First-principles data

orthorhombic In4SbAs3 (No. 65) by DFT-PBE -> mean density of states in a window of roughly ±0.2 eV centred on E_F 0.579 states/eV per atom
B11 TiAg, at p = 6 GPa by DFT (LDA) (remark: doubtful) -> mean density of states in a window of roughly ±0.2 eV centred on E_F 0.518 states/eV per atom, ⟨v_F⟩ 3.409 10⁵ m/s
trigonal TiNbS3Se (No. 156) by PBE+D3(BJ) -> mean density of states in a window of roughly ±0.2 eV centred on E_F 0.505 states/eV per atom
orthorhombic In2Ga2SeTe3 (No. 25) by DFT-PBEsol -> mean density of states in a window of roughly ±0.2 eV centred on E_F 0.403 states/eV per atom
tetragonal YNi2P2 (No. 139) by DFT (r2SCAN) -> mean density of states in a window of roughly ±0.2 eV centred on E_F 0.292 states/eV per atom
tetragonal SiGe (No. 119) by PBE+SOC -> mean density of states in a window of roughly ±0.2 eV centred on E_F 0.372 states/eV per atom
IrRuCl6, ultrathin sheet, uniaxial Δa/a_0 = -1%, with a the shortest lattice vector by DFT-PBEsol -> mean density of states in a window of roughly ±0.2 eV centred on E_F 0.859 states/eV per atom, spin polarisation of the electronic states near the Fermi level -92.12 %, maximum local spin moment 0.638 μB, E_strain 0.449 meV atom⁻¹, in-plane uniaxial stress (+ tensile, − compressive) -0.263 N/m
orthorhombic FeCoPtNi (No. 25), uniaxially strained by -1.6% along [010] by DFT (r2SCAN) -> mean density of states in a window of roughly ±0.2 eV centred on E_F 0.832 states/eV per atom, ⟨v_F⟩ 3.154 10⁵ m/s, spin polarisation of the electronic states near the Fermi level -66.24 %, maximum local spin moment 3.021 μB
BaHf3O6 (P4/mmm) by DFT-PBE (remark: doubtful) -> mean density of states in a window of roughly ±0.2 eV centred on E_F 0.529 states/eV per atom
tetragonal WCo3PtNi3 (No. 115), uniaxially strained by -2% along [110] by DFT-PBEsol -> mean density of states in a window of roughly ±0.2 eV centred on E_F 1.073 states/eV per atom, spin polarisation of the electronic states near the Fermi level -42.72 %, maximum local spin moment 0.899 μB, E_strain 5.870 meV atom⁻¹, uniaxial tensile stress (negative in compression) -8.145 GPa
cubic Li3Au (No. 225) by PBE+SOC -> mean density of states in a window of roughly ±0.2 eV centred on E_F 0.298 states/eV per atom, ⟨v_F⟩ 7.294 10⁵ m/s
D022 niobium trialuminide (No. 139), uniaxially strained by +1.2% along [001] by revPBE -> mean density of states in a window of roughly ±0.2 eV centred on E_F 0.135 states/eV per atom